Computed values

crystal  system  theory  remark  result
reaction Rh(cod)(Cp)* → Rh(cyclo[CCHCHCHCH])(cod)* + H* on Rh(111) precovered with 5.1 H per nm²  1.57 nm² cell, cod: 1,5-cyclooctadiene  optB88-vdW//rev-vdW-DF2  the same calculation in rev-vdW-DF2 missed its lab check on clean surfaces' barriers; the barrier may be too high, as the path starts above the reactants' lowest state; any barrier to entering the layer is left out  apparent activation energy relative to the gas-phase reactant -1.06 eV
reaction Mo(CH2CHCH2)Cp(CO)2* → Mo(CH2CHCH2)Cp(CO)* + CO* on Mo(110) precovered with 1.7 (Cp) per nm²  1.75 nm² cell  r2SCAN+rVV10//rev-vdW-DF2  the same calculation in rev-vdW-DF2 missed its lab check on clean surfaces' barriers  apparent activation energy relative to the gas-phase reactant -5.36 eV; transition-state energy relative to that on the clean surface, both referenced to the gas phase -0.03 eV
reaction Ru(acac)3* → Ru(acac)2* + acac* on Ru(0001) precovered with 3.8 NH per nm²  1.59 nm² cell, acac: acetylacetonate  rev-vdW-DF2  this method missed its lab check on clean surfaces' barriers; the barrier may be too high, as the path starts above the reactants' lowest state; any barrier to entering the layer is left out; DFT didn't follow the whole path  apparent activation energy relative to the gas-phase reactant -1.70 eV
bond cleavage in NH3* yielding NH2* and H* on the (111) facet of Ir after preadsorption of 1.9 C5H4Et per nm²  1.61 nm² cell  rev-vdW-DF2  this method missed its lab check on clean surfaces' barriers; any barrier to entering the layer is left out  apparent activation energy relative to the gas-phase reactant 0.28 eV